Simulation summary

wurtzite AlN, pair made of an Al-site vacancy and C at the N position, charge -1, spin 1/2, about Cs symmetry, nucleus: Al with 4 N at 1.87 to 1.89 Å, 1.87 Å from the atom with the most spin, mean of 2 alike
functional: r2SCAN on HSE06 geometries
remark: this charge is never the stable one
aluminum-27 nuclear quadrupole coupling eQV_zz/h: -3.49 MHz
Voronoi atomic spin population ρ: -0.002 electrons

alpha-Al2O3, pair made of an Al-site vacancy and N at the O position, charge -1, spin 1/2, about C1 symmetry, nucleus: Al with 6 O at 1.84 to 1.96 Å, 2.72 Å from the atom with the most spin
functional: DD-PBE0 on HSE06 geometries
aluminum-27 nuclear quadrupole coupling eQV_zz/h: 3.39 MHz
Voronoi atomic spin population ρ: 0.008 electrons

monoclinic ZrO2 [P21/c], Al on Zr's site, charge +1, spin 1, about C1 symmetry, nucleus: Al with 6 O at 1.85 to 2.10 Å, part of the defect, 2.1 Å from the atom with the most spin
functional: DD-PBE0 on HSE06 geometries
remark: a lower, rearranged state exists
aluminum-27 nuclear quadrupole coupling eQV_zz/h: 6.23 MHz
Voronoi atomic spin population ρ: -0.010 electrons

hexagonal GaN, pair made of a Ga-site vacancy and Al at the Ga position, charge -2, spin 1/2, about C1 symmetry, nucleus: Al with 4 N at 1.80 to 1.92 Å, part of the defect, 3.88 Å from the atom with the most spin
functional: DD-PBE0 on HSE06 geometries
aluminum-27 nuclear quadrupole coupling eQV_zz/h: -9.22 MHz
Voronoi atomic spin population ρ: -0.001 electrons